Calculated properties

SmTc₂Si₂ (space group I4/mmm), non-spin-polarized; r2SCAN meta-GGA; bulk modulus 145 GPa
BaW2O6 (space group C2/m); r2SCAN+U; bulk modulus 91 GPa